First-principles data

Crystal, Method, Remark, Result
"BaSnO3(100) with an AlInP2(001) [zincblende (100)] overlayer, fit 2", r2SCAN+rVV10, -, work of interfacial separation 1.51 J/m^2; shortest interatomic distance across the interface 2.18 angstrom; interfacial dipole shift 0.530 eV
Fm-3m Ag(111) on P21 Te2O5(001), r2SCAN+rVV10, this method failed a lab check: work of separation, work of interfacial separation 0.825 J/m^2
Im-3m Na(100) on Pm-3m TmIn3(100), r2SCAN+rVV10, -, work of interfacial separation 1.05 J/m^2; shortest interatomic distance across the interface 3.22 angstrom; contact potential difference Φ(Na) − Φ(TmIn3) -1.61 eV
ZrSe2(0001) with a CaI2(0001) overlayer, r2SCAN+rVV10, -, work of interfacial separation 0.191 J/m^2; shortest interatomic distance across the interface 3.66 angstrom; interfacial dipole shift -0.0842 eV
"WC(10-10) with a Li(110) overlayer, fit 2", r2SCAN+rVV10, -, work of interfacial separation 2.90 J/m^2; shortest interatomic distance across the interface 2.22 angstrom; contact potential difference Φ(Li) − Φ(WC) -2.13 eV
"AlB2(0001) with a Sn(100) overlayer, fit 2", r2SCAN+rVV10, -, work of interfacial separation 1.31 J/m^2; shortest interatomic distance across the interface 2.46 angstrom; contact potential difference Φ(Sn) − Φ(AlB2) -1.96 eV
"KH(100) with a Sr2Si(001) overlayer, fit 2", r2SCAN+rVV10, -, work of interfacial separation 0.366 J/m^2; shortest interatomic distance across the interface 2.63 angstrom; interfacial dipole shift 2.04 eV
bilayer PtS2, r2SCAN+rVV10, this method failed a lab check: work of separation, interlayer separation energy 0.328 J/m^2
Pd(111) on LaOBr(001) (matlockite structure), r2SCAN+rVV10, this method failed a lab check: a work of adhesion's change between two substrates, work of separation (WoS) 0.710 J/m^2; W_ad (capped at 2γ_metal) 0.705 J/m^2; Young–Dupré contact angle 129 °
LiRhO2(0001) with a NiSi(001) overlayer, r2SCAN+rVV10, this method failed a lab check: work of separation, work of interfacial separation 1.13 J/m^2
SnO2(100) with a Mg3Sb2(10-11) overlayer, r2SCAN+rVV10, -, work of interfacial separation 1.15 J/m^2; shortest interatomic distance across the interface 1.91 angstrom; interfacial dipole shift -1.70 eV
Nb4O5(201) with a NbAs(101) overlayer, r2SCAN+rVV10, -, work of interfacial separation 2.32 J/m^2; shortest interatomic distance across the interface 2.10 angstrom; contact potential difference Φ(NbAs) − Φ(Nb4O5) 0.391 eV
LaTaO4(100) with an orthorhombic perovskite BaTiO3(010) overlayer, r2SCAN+rVV10, -, work of interfacial separation 1.34 J/m^2; shortest interatomic distance across the interface 2.36 angstrom; interfacial dipole shift 0.258 eV
ScAlN2(010) [wurtzite (10-10)] with a PbSe(100) overlayer, r2SCAN+rVV10, -, work of interfacial separation 1.24 J/m^2; shortest interatomic distance across the interface 2.37 angstrom; interfacial dipole shift 1.34 eV
"Cu(110) with an InTe(110) overlayer, fit 4", r2SCAN+rVV10, -, work of interfacial separation 1.62 J/m^2; shortest interatomic distance across the interface 2.51 angstrom; contact potential difference Φ(InTe) − Φ(Cu) -0.0883 eV
t-ZrO2(100) with a RuB2(100) overlayer, r2SCAN+rVV10, this method failed a lab check: work of separation, work of interfacial separation 1.61 J/m^2
Se(10-10) with an Au(111) overlayer, r2SCAN+rVV10, this method failed a lab check: work of separation, work of interfacial separation 0.658 J/m^2
TaMoN(001) with a NbC(100) overlayer, r2SCAN+rVV10, -, work of interfacial separation 3.47 J/m^2; shortest interatomic distance across the interface 2.27 angstrom; contact potential difference Φ(NbC) − Φ(TaMoN) 0.997 eV
"GaP(110) with a Cr3C2(001) overlayer, fit 2", r2SCAN+rVV10, this method failed a lab check: work of separation, work of interfacial separation 2.89 J/m^2
"TmNiSb(110) with a MgF2(110) overlayer, fit 2", r2SCAN+rVV10, -, work of interfacial separation 1.26 J/m^2; shortest interatomic distance across the interface 2.15 angstrom; interfacial dipole shift 0.266 eV
Ba2Bi2O5(100) with a SrMg2N2(0001) overlayer, r2SCAN+rVV10, -, work of interfacial separation 0.709 J/m^2; shortest interatomic distance across the interface 1.99 angstrom; interfacial dipole shift -0.0514 eV
MgO(100) with a Mg(10-10) overlayer, r2SCAN+rVV10, this method failed a lab check: work of separation, work of interfacial separation 0.459 J/m^2
cubic TaN(100) with a V3Sn(100) overlayer, r2SCAN+rVV10, -, work of interfacial separation 3.07 J/m^2; shortest interatomic distance across the interface 1.98 angstrom; contact potential difference Φ(V3Sn) − Φ(TaN) 0.540 eV
cubic LaAlO3(110) with a P(010) overlayer, r2SCAN+rVV10, -, work of interfacial separation 0.412 J/m^2; shortest interatomic distance across the interface 2.77 angstrom; interfacial dipole shift -0.0237 eV